First-principles data

Q: What does B3LYP-D4/C-PCM with no outer waters give for In(NH2OH)(H2O)5³⁺ (aq) (octahedral, singlet, ligand bound by 1 O on N, protonated at amine N; ligand, in any protonation state: hydroxylamine)?
A: The O-H bond length of the most positive H is 0.974 Å, the zero-point energy is 440.8 kJ/mol and the coordination number of In is 6.

Task: estimate the B3LYP-D4/C-PCM with no outer waters result for the water-solvated [FeCl2(H2O)4] complex (octahedral, quintet).
Answer: O-H bond length of the most positive H 0.971 Å, zero-point energy 258.3 kJ/mol and coordination number of Fe 6

Q: What does B3LYP-D4/C-PCM with no outer waters give for [GeF4(OH)(H2O)]- in aqueous media (octahedral, singlet)?
A: The O-H bond length of the most positive H is 0.973 Å, the zero-point energy is 123.8 kJ/mol and the coordination number of Ge is 6.

Q: What does B3LYP-D4/C-PCM with no outer waters give for [Cu(C3H3O4)(H2O)4]⁺(aq) (square pyramidal, doublet, ligand bound by 1 carboxyl O, protonated at carboxyl O; ligand, in any protonation state: malonate)?
A: The O-H bond length of the most positive H is 0.972 Å, the zero-point energy is 436.9 kJ/mol and the coordination number of Cu is 5.

Q: What does B3LYP-D4/C-PCM with no outer waters give for [Te(C3H2O4)(OH)5]- in aqueous media (octahedral, singlet, ligand bound by 1 carboxyl O; ligand, in any protonation state: malonate)?
A: The O-H bond length of the most positive H is 0.975 Å, the zero-point energy is 320.6 kJ/mol and the coordination number of Te is 6.

Task: estimate the B3LYP-D4/C-PCM with no outer waters result for [Fe(CH2N5)(H2O)5]⁺(aq) (octahedral, quintet, ligand bound by 1 ring N; ligand, in any protonation state: 5-aminotetrazolate).
Answer: O-H bond length of the most positive H 0.971 Å, zero-point energy 459.9 kJ/mol and coordination number of Fe 6

Task: estimate the B3LYP-D4/C-PCM with no outer waters result for the [Cu(OH)(H2O)5]2+ cation in aqueous media (octahedral, triplet) (remark: a ligand is largely a radical, so the oxidation state is only formal).
Answer: O-H bond length of the most positive H 0.973 Å, zero-point energy 351.8 kJ/mol and coordination number of Cu 6

Q: What does B3LYP-D4/C-PCM with no outer waters give for aqueous [Co(C6H5O7)(OH)(H2O)2]²⁻ (distorted octahedral, quartet, ligand bound by 1 alcohol OH and 2 carboxyl O, protonated at coordinated alcohol O; ligand, in any protonation state: citrate)?
A: The O-H bond length of the most positive H is 0.971 Å, the zero-point energy is 468.0 kJ/mol and the coordination number of Co is 6.